DFT results

Compound; Case; Functional; Remark; Result
hydroxylated wurtzite ZnO(101̄0) with 3.0 terminal OH, 3.0 bridging OH and 3.0 H₂O per nm²; "W atom (in F5W; bonded to 5 F, and to O of the surface) of the adsorbed product of the step O-H* + WF6 → O-WF5* + HF, at a coverage of 0.75/nm²"; PBEsol ΔSCF on r2SCAN+rVV10 geometries; "not checked against measurements; the product may have lower forms; less sure, as electrons probably drifted into a level that the hole pulls down; less sure for a transition metal in a compound"; W 4f7/2 core-level shift with respect to W bound to 6 F atoms in gaseous WF₆ -3.76 eV
bare Cu(111); "W atom (in Cl4W; bonded to 4 Cl, and to 4 Cu of the surface) of the adsorbed product of the step WCl5 → WCl4* + Cl*, coverage 1.14 per nm²"; PBEsol ΔSCF on r2SCAN+rVV10 geometries; "not checked against measurements; may be in another magnetic state; the product may have lower forms; less sure for a transition metal in a compound"; shift in W 4f7/2 core ionisation energy (binding energy plus adsorbate-free surface work function) relative to tungsten attached to 6 F in WF₆ gas -8.54 eV
clean GaN(101̄0); W atom (bonded to 6 F, and to N of the surface) of intact adsorbed WF6, at a coverage of 1.01/nm²; HSE06 ΔSCF on r2SCAN+rVV10 geometries; "not checked against measurements; partly dissociated, with a bond stretched by over 18%; less sure, as electrons probably drifted into a level that the hole pulls down; less sure for a transition metal in a compound"; W 4f7/2 core-level shift with respect to W bound to 6 F atoms in gaseous WF₆ -4.56 eV
bare monoclinic ZrO2(-111); "W atom (in F4W; bonded to 4 F, and to 2 O of the surface) of the adsorbed product of the step WF5* → WF4* + F* (earlier: WF6 dissociates at its bond to F), coverage 0.75 per nm²"; r2SCAN ΔSCF on r2SCAN+rVV10 geometries; "not checked against measurements; the product may have lower forms; less sure, as electrons probably drifted into a level that the hole pulls down; less sure for a transition metal in a compound"; "W 4f7/2 core-level shift with respect to W bound to 6 F atoms in gaseous WF₆ -4.30 eV; W 4f7/2 final-state shift (screening part only) vs. W bonded to 6 F in WF₆(g) -1.72 eV"
bare Ir(111); W atom (bonded to 4 N, and to Ir of the surface) of intact adsorbed W(NtBu)2(NMe2)2, coverage 0.63 per nm²; PBEsol ΔSCF on r2SCAN+rVV10 geometries; "not checked against measurements; less sure for a transition metal in a compound"; core-level W 4f7/2 binding-energy shift (relative to W bonded to 4 N in gaseous W(NtBu)2(NMe2)2, after adding the adsorbate-free surface's work function) 0.13 eV
clean CoSi₂(111) with the surface stacking sequence Si/Co/Si; W atom (bonded to 5 Cl, and to Co and 2 Si of the surface) of intact adsorbed WCl5, at a coverage of 0.91/nm²; RPBE ΔSCF on r2SCAN+rVV10 geometries; "not checked against measurements; may be in another magnetic state; at best metastable, as a reacted form is lower; less sure for a transition metal in a compound"; shift in W 4f7/2 core ionisation energy (binding energy plus adsorbate-free surface work function) relative to tungsten attached to 6 F in WF₆ gas -8.01 eV